Simulation summary

Crystal & Symmetry & Case & Theory & Theoretical band gap E$_{g}$ [eV] \\
\hline
BaAs$_{3}$ & C2/m & -0.8% (001) biaxial strain & LDA & 0.00 \\